Calculated properties

| compound | symmetry | system | theory | remark | ⁹¹Zr dipolar hyperfine term T (A∥ = a_iso + 2T) [MHz] |
|---|---|---|---|---|---|
| monoclinic ZrO2 | P21/c | Sc on Zr's site next to Ta on Zr's site, charge +1, spin 1/2, about C1 symmetry, nucleus: Zr with 7 O at 2.06 to 2.23 Å, 2.2 Å from the atom with the most spin | PBEsol on HSE06 geometries | the isotropic part lacks core polarization | 0.30 |
| HfZrO4 | Pc | defect pair of magnesium replacing hafnium and lanthanum replacing hafnium, polar orthorhombic phase, Hf and Zr in alternate (001) planes, charge 0, spin 1/2, about C1 symmetry, nucleus: Zr with 7 O at 2.04 to 2.30 Å, 2.1 Å from the atom with the most spin | r²SCAN on HSE06 geometries | a lower, rearranged state exists; the isotropic part lacks core polarization; in a test radical the isotropic part was over 25% off the all-electron value | 0.52 |